Computed values

When C interstitial near the nitrided SiO2/4H-SiC interface on the polar (0001) and (000-1) faces (1.8 Å into the amorphous SiO2 from interface 1, the Si face, (0001), of 4H-SiC against nitrided SiO2, bonded to 1 C + 1 H at charge +2, bonded to 1 C + 2 Si at charge -2) is calculated with HSE06 (remark: one site in one model; its rebonding leaves an atom further out short of a bond; the defect moves or rebonds away from this site; not converged with the cell's size; this method missed its lab check), the effective Hubbard correlation energy U of the defect at charge +1 is -0.16 eV.